Calculated properties

* second transition state for Mo–O bond cleavage in MoO₂(OH)-OMoO₂OH (MoO₃ cluster model) by HF in aqueous solution, 6 further explicit waters, etchant at 1 mol/L, a path on which the metal first binds the new group; at this point: H transfer: ωB97M-V/SMD//B3LYP-D4 Wiberg bond index of the Mo–O bond to the leaving group 0.15, charge of the central Mo in Knizia's intrinsic atomic orbital scheme 1.92 e, IAO-derived partial atomic charge on the O being displaced -0.79 e
* intermediate of the MoO₂(OH)-OMoO₂OH + F⁻ reaction (Mo–O cleavage, aqueous, MoO₃ cluster model), 4 further explicit waters, etchant at 1 mol/L, a path on which the metal first binds the new group; at this point: with the bond whole and a new group other than water on the metal: ωB97M-V/SMD//B3LYP-D4 Wiberg bond index of the Mo–O bond to the leaving group 0.74, charge of the central Mo in Knizia's intrinsic atomic orbital scheme 1.93 e, IAO-derived partial atomic charge on the O being displaced -0.82 e, Mo–F Wiberg index for the newly created bond 0.55
* the transition state in the aqueous cleavage of the Mo-O bond of MoO2(OH)-OMoO2OH (a cluster model of MoO3) by water, 4 further explicit waters, in pure water, hydrolysis; at this point: Mo-O breaks: ωB97M-V/SMD//B3LYP-D4 Wiberg bond index of the Mo–O bond to the leaving group 0.04, charge of the central Mo in Knizia's intrinsic atomic orbital scheme 1.93 e, IAO-derived partial atomic charge on the O being displaced -0.76 e
* the second transition state in the aqueous cleavage of the Mo-O bond of MoO2(OH)-OMoO2OH (a cluster model of MoO3) by acetic acid, 3 further explicit waters, etchant at 1 mol/L, a path on which the metal first binds the new group; at this point: Mo-O forms: ωB97M-V/SMD//B3LYP-D4 Wiberg bond index of the Mo–O bond to the leaving group 1.01, Wiberg bond index of the forming Mo–O bond 0.07
* TS1 for Mo–O cleavage by HF in the MoO₃ cluster model MoO₂(OH)-OMoO₂OH in aqueous solution, 1 further explicit water, etchant at 1 mol/L, a path on which the metal first binds the new group; at this point: Mo-F forms and H transfer: ωB97M-V/SMD//B3LYP-D4 Wiberg bond index of the Mo–O bond to the leaving group 0.76, charge of the central Mo in Knizia's intrinsic atomic orbital scheme 1.95 e, IAO-derived partial atomic charge on the O being displaced -0.79 e